With scalar-relativistic Hartree-Fock, we obtain for an isolated He⁰–Rb⁰ atom pair (lowest state found, E(AB) − E(A) − E(B)) (remark: not checked against measurements) an interaction energy (0.3 Å apart) of 659.0 eV, an interaction energy (0.35 Å apart) of 477.1 eV, an interaction energy (0.4 Å apart) of 356.4 eV, an interaction energy (0.45 Å apart) of 269.9 eV, an interaction energy (0.5 Å apart) of 205.9 eV and an interaction energy (0.6 Å apart) of 123.4 eV.
Calculations on an O atom (of a hydroxyl; neighbours Zn at 2.00 Å (which has 4 O), Zn at 2.11 Å (4 O), Zn at 2.14 Å (4 O); H at 0.972 Å; 0.97 Å from the defect) at interstitial H (charge +1; as a hydroxyl; nearest metals Zn at 2.4 Å, Zn at 2.5 Å, Zn at 2.5 Å, Zn at 2.6 Å and Zn at 2.6 Å) in amorphous oxide of Ga and Zn in the atomic ratio 1:5 with DFT (r2SCAN) (remark: such values missed their lab check; a learned potential made the glass) yield a quadrupole coupling C_Q of ¹⁷O of -6.54 MHz and a field-gradient asymmetry η of 0.12.
Calculations on an isolated pair of neutral V and Fe atoms (lowest electronic state found, head-on collision, by centre-of-mass energy) with scalar-relativistic ωB97M-V (remark: not checked against measurements) yield a distance of closest approach (at 1 eV) of 1.535 Å, a distance of closest approach (at 3 eV) of 1.403 Å, a distance of closest approach (at 10 eV) of 1.248 Å, a distance of closest approach (at 30 eV) of 1.086 Å, a distance of closest approach (at 100 eV) of 0.877 Å and a distance of closest approach (at 300 eV) of 0.688 Å.
With transition-state theory on r2SCAN+rVV10, we obtain for MoCl5 adsorbed on a full inhibitor layer of ethanol (bound by EtOH + OH* → C2H5O* + H2O; 4.1 per nm²), less one molecule per cell, on amorphous TiO2 with 4.1 OH per nm² (1.46 nm² cell, gas at 10 Pa) (remark: not checked against measurements; one patch of a glass that a learned potential made; with estimated vibrations) a log10 of the equilibrium fractional coverage by the intact molecule, ignoring reactions (400 °C) of -3.7.
With transition-state theory on RPBE//r2SCAN+rVV10, we obtain for the etch step *Ga + *OH + HBr(g) → *Ga-Br + H2O(g) (HBr turning OH into H2O) on GaAs(110), with one OH on each top Ga and one H on each top As (in-plane supercell area: 1.35 nm2) (remark: not checked against measurements; a higher saddle may lie on the way; the saddle covers only a later part of the step; the surface is metastable, as it has a lower form) a log10 of the rate constant of crossing the barrier in s⁻¹ (from the start of the path, 25 °C) of 8.0, a log10 of the rate constant of crossing the barrier in s⁻¹ (from the start of the path, 250 °C) of 9.8 and a log10 of the rate constant of crossing the barrier in s⁻¹ (from the start of the path, 600 °C) of 10.7.
Calculations on a vacancy on the Si sublattice (VSi) in sinoite (disilicon dinitride oxide) (charge -3, spin 1/2, about C1 symmetry, nucleus: Si with 2 O at 1.67 Å and 2 N at 1.67 to 1.74 Å, part of the defect, 1.67 Å from the atom with the most spin) with hybrid DFT (HSE06) yield a net spin on the atom (in its Voronoi cell) of 0.010 electrons, a net s spin on the atom (in its PAW sphere) of -0.003 electrons, a net p spin on the atom (in its PAW sphere) of -0.002 electrons and a net d spin on the atom (in its PAW sphere) of 0.008 electrons.
Calculations on single Mo atom on freestanding monolayer 1H-WS2 with one W and three adjacent S atoms removed from the upper face (activated state for permeation through the membrane) with r2SCAN+rVV10 (remark: the spin state depends on the k-mesh; the top is a crossing of two electronic states) yield a Hirshfeld moment of Mo of 0.20 μB and a net spin moment of 2 μB.
Calculations on Ga-substituted SiGe (F-43m, 3.7% Ga occupancy on the Ge site, 8.7×10²⁰ cm⁻³) (long-range-ordered alloy, regularly spaced neutral dopants, constrained to the pristine r2SCAN cell, no SO coupling) with LAK on r2SCAN geometries (remark: not checked against measurements) yield an energy of the conduction valley at L relative to the band edge (undoped host) of 0.451 eV and a change on doping in the energy of the conduction valley at L relative to the band edge of 0.005 eV.
Calculations on ZnO (wurtzite), Li content 4.17% and Al content 4.17% of cation sites (fully relaxed, single Zn44Li2Al2O48 SQS) with DFT-LDA (remark: the same calculation in r2SCAN+rVV10 missed its lab check) yield an optical permittivity perpendicular to c of 4.71 and an optical permittivity along c of 4.78.
Calculations on a Si atom (bonded to 2 O at 1.64 to 1.66 Å and 2 Si at 2.30 to 2.33 Å; bonded to the added O; 0.7 Å into the Si from the Si/SiO2 interface at the channel's upper face) at a Si dangling bond (backed by two Si and one O) with added OH (charge 0; 0.2 Å into the amorphous SiO2 from the Si/SiO2 interface at the channel's upper face) in a stack of Si(001)/SiO2/HfO2 stack with HSE06 ΔSCF (remark: atoms' shifts narrowly missed their lab check; one small model of the interface; the frozen core made Si's shifts 12% too large in test molecules) yield a core-level Si 2p binding-energy shift (relative to the mean line inside the Si without the defect) of 1.46 eV.
Calculations on a C atom (in C2H5; bonded to 2 H and C, and to Si of the surface) of reacted GaEt3 (split into C4H10Ga (on Si and Ti) and C2H5 (on Si and Ti)) on clean (001) face of TiSi2 in the C54 structure (0.64 nm⁻² coverage) with PBEsol ΔSCF on r2SCAN+rVV10 geometries (remark: its lab check passed, but had no case like this; the thin slab distorts; the surface is metastable, as it has a lower form; other products may be lower) yield a core-level C 1s binding energy (from the Fermi level, calibrated to one measured line) of 284.32 eV.
Calculations on C substituting for Si (CSi) in β-silicon nitride (charge -2, C1 symmetry, local vibrational mode: the highest of 2 found about its light atoms, mainly a stretch of N-C, in a phonon gap) with DFT (r2SCAN) (remark: the defect has a further local mode, which wasn't calculated) yield a share of the mode's kinetic energy (on an N 1.53 Å from the defect's C) of 0.28, a share of the mode's kinetic energy (on the defect's C) of 0.13, a share of the mode's kinetic energy (on a nearby N) of 0.06, a share of the mode's kinetic energy (on an N 1.51 Å from the defect's C, the higher in share of 2 such) of 0.04 and a share of the mode's kinetic energy (on an N 1.51 Å from the defect's C, the lower in share of 2 such) of 0.04.
With rev-vdW-DF2, we obtain for MoOCl2 on Si-terminated tetragonal MoSi2(112) (remark: some starts fell apart, so it may be short-lived) a Mo-O bond length within the adsorbate of 2.07 Å.
Calculations on Pca2₁ Hf0.5Zr0.5O2 with 3.12% Be on cation sites, compensated by vacancies on 1.56% of O sites ((001) layer strained biaxially by 0%, random alloy modelled by a single Zr16Hf15BeO63 SQS, no domain walls, long axis as 1 and polarization direction as 3, fluorite taken as the nonpolar reference) with r2SCAN+rVV10 (remark: not checked against measurements) yield a piezoelectric constant e33 of -1.37 C/m², a piezoelectric constant e31 of -1.35 C/m², a piezoelectric constant e32 of -1.54 C/m², a piezoelectric constant e15 of -0.19 C/m² and a piezoelectric constant e24 of 0.68 C/m².
Calculations on the reaction Ru(dmpd)2 → C14H21Ru* + H* (by C-H scission; Ru(dmpd)2 = bis(2,4-dimethylpentadienyl)ruthenium) at a full inhibitor layer of (dimethylamino)trimethylsilane (bound by SiMe3(NMe2) → SiC5H14N* + ½ H2; 1.9 per nm²) on bare (0001) face of ruthenium (1.57 nm² periodic slab model) with r2SCAN+rVV10 (remark: not checked against measurements; the inhibitors move aside, over an unknown barrier) yield a reaction energy (from the separated reactants to the adsorbed products) of -0.12 eV.
Calculations on a free-standing HfO2 slab (parent phase: cubic Fm-3m, orientation: (111), cation layers: 4) (adsorbates: none, symmetry: constrained) with r2SCAN+rVV10 (remark: not checked against measurements; keeps its phase only while its symmetry is held) yield a surface energy (mean of both faces) of 1.3 J/m2, an energy relative to the bulk monoclinic (P21/c) phase of 663.5 meV per cation, an energy above the lowest structure found for this film of 21 meV per cation and a magnitude of the difference between its faces' vacuum levels of 0.00 eV.
With dielectric-dependent range-separated hybrid r2SCAN, we obtain for an adatom of S on free-standing monolayer MoS2 (2H) under 2% biaxial compression a most stable charge with Fermi level in mid gap of 0.00 e, a highest stable charge of 0.00 e and a lowest stable charge of -1 e.
Calculations on the reaction [C4H8O]H* + Ru(EtCp)2 → [C4H8O]Ru(EtCp)* + EtCpH (Ru(EtCp)2 = bis(ethylcyclopentadienyl)ruthenium) at a full inhibitor layer of butanal (bound by butanal + H* → C4H9O*; 3.0 per nm²), less one molecule per cell, on hydroxylated ZrO2(-111) in the monoclinic phase, with 4.5 bridging OH/nm² (1.33 nm² supercell, gas pressure 10 Pa) with transition-state theory on HSE06-D3(BJ)//r2SCAN+rVV10 (remark: not checked against measurements; an unconfirmed saddle; with estimated vibrations) yield a log10 of the rate constant of the reaction from the adsorbed state in s⁻¹ (250 °C) of -17.0.
Calculations on the reaction C (second layer) + Si (top layer) → C (top layer) + Si (second layer) (direct exchange between the top two layers; the two bonded atoms swap places directly, with no adatom or vacancy to help) on Cl-terminated Si(001)-(2×1) under −1.5% biaxial strain (2.29 nm² simulation cell) with transition-state theory on r2SCAN+rVV10 (remark: not checked against measurements) yield a log10 of the rate constant of crossing the barrier in s⁻¹ (400 °C) of -12.2, a log10 of the rate constant of crossing the barrier in s⁻¹ (600 °C) of -6.3, a log10 of the rate constant of crossing the barrier in s⁻¹ (800 °C) of -2.6 and a log10 of the rate constant of crossing the barrier in s⁻¹ (1000 °C) of -0.1.
Calculations on C substituting for O paired with Mg substituting for Si (CO–MgSi) in low quartz (silica) (charge -1, spin 1/2, about C1 symmetry, nucleus: Si with 3 O at 1.63 to 1.65 Å and 1 C at 1.79 Å, 1.79 Å from the atom with the most spin) with hybrid DFT (HSE06) yield a net spin on the atom (in its Voronoi cell) of 0.056 electrons, a net s spin on the atom (in its PAW sphere) of -0.005 electrons, a net p spin on the atom (in its PAW sphere) of 0.007 electrons and a net d spin on the atom (in its PAW sphere) of 0.018 electrons.
With RPBE + dilute-defect thermodynamics, we obtain for antisite Ni on the Al sublattice (NiAl) in nickel monoaluminide [Pm-3m, cubic] (remark: not checked against measurements) an effective formation energy at low temperature (stoichiometric crystal) of 0.60 eV.
With rev-vdW-DF2, we obtain for α-tungsten a highest phonon frequency, without LO-TO splitting of 217 cm-1, a zero-point energy of 0.029 eV/atom and a vibrational entropy at 298 K per mole of formula units of 33.2 J/(mol K).
With DFT (PBEsol), we obtain for Ni2LuSi2 [I4/mmm, tetragonal] (remark: not checked against measurements) an electron-phonon coupling constant λ of 0.398, a transport electron-phonon coupling constant λ_tr (along a) of 0.438, a transport electron-phonon coupling constant λ_tr (along c) of 0.447 and a logarithmic average phonon energy ω_log of 19.7 meV.
With PBE0-D3(BJ), we obtain for the gas-phase reaction Zr(iBu)Cl3 → ZrCl3 + iBu (remark: not checked against measurements) a bond dissociation enthalpy at 298 K of 277.2 kJ/mol and a reaction entropy at 298 K and 1 bar of 190 J/(mol K).